Al₂O₃ (amorphous, 7.2 surface F per nm²), surface Al atom (bonded to F and 4 O, and to F of the adsorbate; 3.5 Å below the adsorbate-free surface's top heavy atom) beside reacted NF3 (split into NO (with O from the slab, with no bond to the surface) and 3 × F (on Al)), coverage 0.90 per nm² by r²SCAN on r²SCAN+rVV10 geometries (remark: one small patch, and a learned potential made the glass; the surface is metastable, as it has a lower form; other products may be lower) => Bader charge on Al in the ground state 2.53 e, Bader charge on Al in the core-hole state, including the charge of the hole 3.02 e
perovskite modification of CaHfO₃, (001) film at +1% biaxial strain, space group P21/m, pseudocubic axes a ≤ b by LDA (remark: the same calculation in PBEsol on the r2SCAN+rVV10 structure missed its lab check) => electronic dielectric constant along a 4.49, electronic dielectric constant ε∞ along b 4.43, optical-frequency dielectric constant for E ∥ c 4.48
gas-phase dissociative ionization e⁻ + SMe → CH3 + S⁺ + 2 e⁻, parent molecule: methanethiyl radical by CCSD(T)//ωB97X-D3(BJ) (remark: not checked against measurements) => thermochemical threshold at 0 K 13.27 eV
free-standing Hf₀.₅Zr₀.₅O₂ slab (parent phase: polar orthorhombic Pca21, orientation: (100), cation layers: 6), polar axis c, Hf and Zr in alternate planes, at -1.5% biaxial strain, bare by r²SCAN+rVV10 (remark: not checked against measurements; the k-mesh can miss a band edge) => EA (bulk band edge, positive polar face) 3.28 eV, depth of the bulk conduction band minimum below the vacuum level of the negative polar face 3.47 eV
wurtzite ZnO (space group P6₃mc, No. 186), substitutional manganese on the zinc site, net spin 3 μB at charge +2 and 4 μB at charge +1 by HSE06 + one-dimensional multiphonon theory (remark: such values missed their lab check badly, and real capture can be far faster) => σp (direct multiphonon, 300 K, q = +1) 2e-20 cm², σp (direct multiphonon, 150 K, q = +1) 1.5e-22 cm², σp (direct multiphonon, 450 K, q = +1) 2.4e-19 cm², hole capture coefficient Cp at room temperature by direct multiphonon capture, initial charge state +1 1.7e-13 cm³/s, thermal activation energy of σp near 300 K, hole capture by the defect in charge state +1 0.18 eV
gas-phase reaction Hf(iPr)Cl3 → HfHCl3 + propene by PBE0-D3(BJ) => transition-state imaginary wavenumber (magnitude) 235 cm^-1, TS C-H bond distance (cleaving bond) 1.798 Å, TS Hf-C bond distance (cleaving bond) 2.503 Å, forming Hf-H bond length in the transition state 1.842 Å
*CH₃CH₂CH₂ → *CH₃CH₂CH + *H on t-MoSi₂(112) (tetragonal phase, Si-terminated) by RPBE//rev-vdW-DF2 (remark: not checked against measurements) => reaction energy with each species adsorbed separately 0.50 eV
a-HfO₂ slab with 6.7 surface OH per nm², reaction O-H* + Hf(MeCp)2Me(OMe) → O-Hf(MeCp)2(OMe)* + CH4 (Hf(MeCp)2Me(OMe) = methoxo(methyl)bis(methylcyclopentadienyl)hafnium) at a full inhibitor layer of butylphosphonic acid (bound by BuPO3H2 + OH* → PC4H10O3* + H2O; 3.3 per nm²), 1.19 nm² cell by r²SCAN+rVV10 (remark: a spectator ligand has slipped on or left its metal; an unconfirmed saddle; one patch of a glass that a learned potential made) => d(H–C) of the reacting pair at the TS 1.43 Å, d(Hf–O) of the reacting pair at the TS 3.08 Å, d(O–H) of the reacting pair at the TS 1.23 Å, d(Hf–C) of the reacting pair at the TS 2.40 Å
clean NiAl(110), C atom (bonded to H and 2 C, and to Ni of the surface; one of 4 alike) of intact adsorbed CpH, coverage 1.08 per nm² by PBEsol ΔSCF on r²SCAN+rVV10 geometries (remark: its lab check passed, but had no case like this) => binding energy of the C 1s photoemission line (zero at the Fermi level, calibrated using one measured line) 284.35 eV
the reaction CHCHCHCHCH* → CHCHCHCHC* + H* on Ru(10-11) by RPBE//rev-vdW-DF2 => forward activation barrier from the adsorbed reactant 0.30 eV
FeSi-type RuSi, hydrogen interstitial, in the growth that favours it most, with chemical potentials relative to the elements of -0.71 eV for H by r²SCAN with HSE06 band edges + a hydrogenic model with r²SCAN's band mass (remark: an unsure finite-size correction; not checked against measurements) => formation energy (charge 0, Fermi level at VBM) 1.81 eV
the gas-phase dissociation CF3CHFCHF2⁺ → CHF2CFCF3⁺ + H, parent molecule: 1,1,1,2,3,3-hexafluoropropane by ωB97M-V//ωB97X-D3(BJ) (remark: not checked against measurements) => dissociation energy (T = 0 K) 2.19 eV